DFT results

the Σ17 (530)[001] symmetric tilt grain boundary in bcc Mo by RPBE (remark: not checked against measurements) → interfacial work of separation 3.92 J/m2
(301)[010] symmetrical tilt grain boundary in TiO2 with the rutile structure by DFT-HSE06 (remark: not checked against measurements; may depend on the cell's size) → interfacial work of separation 1.78 J/m2
the Σ59 (7-13)[11-2] symmetric tilt grain boundary in rock-salt MgO by DFT-HSE06 (remark: not checked against measurements) → interfacial work of separation 1.62 J/m2
fcc gold bicrystal with a Σ3 [1-10] asymmetric tilt boundary joining (11-1) and (-1-15) planes by DFT-r2SCAN (remark: not checked against measurements; a lower structure may exist) → interfacial work of separation 1.63 J/m2
the Σ27 (115)[1-10] symmetric tilt grain boundary in fluorite NiSi2 by RPBE (remark: not checked against measurements) → interfacial work of separation 1.88 J/m2
Σ11 (113)[1-10] symmetric tilt grain boundary in rock-salt TiN by DFT-PBEsol (remark: not checked against measurements) → interfacial work of separation 2.70 J/m2
symmetric Σ13 (320) [001] tilt boundary in face-centered cubic copper by RPBE (remark: not checked against measurements) → interfacial work of separation 2.11 J/m2
the Σ57 (227)[1-10] symmetric tilt grain boundary in CsCl-type NiAl by DFT-r2SCAN (remark: not checked against measurements) → interfacial work of separation 3.55 J/m2
CsCl-type RuAl(110) with 12.7 C/nm² at its interface with another CsCl-type RuAl(110), layers listed bottom to top, close-packed directions aligned by RPBE (remark: the same calculation in r2SCAN missed its lab check; an idealized interface; the parted faces rebuild; a lower structure may exist) → work of separation W_sep at the weakest plane 2.67 J/m2
asymmetric Σ11 (77-1)/(-5-57) [1-10] tilt grain boundary in face-centered cubic aluminum by DFT-PBEsol (remark: not checked against measurements) → interfacial work of separation 1.72 J/m2
the (42-61) twin boundary in WC-type WC by DFT-r2SCAN (remark: not checked against measurements; a lower structure may exist; may not be converged) → interfacial work of separation 4.19 J/m2
Σ5 (001) twist grain boundary in fcc Ag by DFT-PBEsol (remark: not checked against measurements) → interfacial work of separation 1.68 J/m2
Σ57 (445)[1-10] symmetric tilt grain boundary in fcc Rh by DFT-r2SCAN (remark: not checked against measurements) → interfacial work of separation 3.68 J/m2
Σ9 (114)[1-10] symmetric tilt grain boundary in bcc Ta by RPBE (remark: not checked against measurements; may depend on the cell's size) → interfacial work of separation 3.86 J/m2
the Σ41 (540)[001] symmetric tilt grain boundary in fcc Ir by RPBE (remark: not checked against measurements; the work of separation may be too high; may not be converged) → interfacial work of separation 3.95 J/m2
the Σ59 (553)[1-10] symmetric tilt grain boundary in diamond-cubic Ge by DFT-r2SCAN (remark: not checked against measurements; may depend on the cell's size) → interfacial work of separation 2.12 J/m2
the (323) twin boundary in C11b WSi2 by DFT-PBEsol (remark: not checked against measurements) → interfacial work of separation 3.90 J/m2
Σ3 (22-1)/(001) [1-10] asymmetric tilt GB in bcc Nb by RPBE (remark: not checked against measurements) → interfacial work of separation 3.58 J/m2
(110) bcc W/(111) fcc Cu junction incorporating 15.1 interfacial O atoms per nm² of contact area, stack order bottom → top, 14:18 coincidence-lattice match, strained by at most 1.3%, twist angle 6° between consecutive crystals' close-packed rows by DFT-r2SCAN (remark: this method missed its lab check; an idealized interface) → work of separation W_sep at the weakest plane 0.94 J/m2
Hf (hcp) bicrystal with a (10-15) symmetric tilt boundary, rotation axis [1-210] by DFT-PBEsol (remark: not checked against measurements; may depend on the cell's size) → interfacial work of separation 3.20 J/m2
Σ99 (7 7 10)[1-10] symmetric tilt grain boundary in bcc W by DFT-PBEsol (remark: not checked against measurements) → interfacial work of separation 5.43 J/m2
Ru (hcp) bicrystal with a (50-51) symmetric tilt boundary, rotation axis [1-210] by DFT-PBEsol (remark: not checked against measurements) → interfacial work of separation 5.43 J/m2
Σ11 (113)[1-10] symmetric tilt grain boundary in fluorite CoSi2 by RPBE (remark: not checked against measurements; may include another fault beside the boundary; a lower structure may exist) → interfacial work of separation 2.60 J/m2
(11-24) TB in WC-type TaN by DFT-r2SCAN (remark: not checked against measurements) → interfacial work of separation 3.84 J/m2